Calculated properties

Calculations on PtHfSSe3 (Pm) with r2SCAN+D3(BJ) (remark: doubtful) yield an electron effective mass of 0.33 m_0.
With r2SCAN, we obtain for TlKSSe (I212121) an electron effective mass of 0.34 m_0.
Calculations on MgAu2SiSe2Te2 (C2) with PBEsol+D3 yield an electron effective mass of 0.38 m_0.
Calculations on CoCaLiH6 (F-43m) with PBEsol yield an electron effective mass of 0.65 m_0.
With TASK, we obtain for CaPb3Te2Br4 (Pm) an electron effective mass of 0.46 m_0.
Calculations on AlNaS2 (C2/c) with r2SCAN yield an electron effective mass of 0.30 m_0.
With WC, we obtain for GaAlIn2S4 (C2) an electron effective mass of 0.24 m_0.
With LDA, we obtain for MgZn3Se2STe (Pm) an electron effective mass of 0.14 m_0.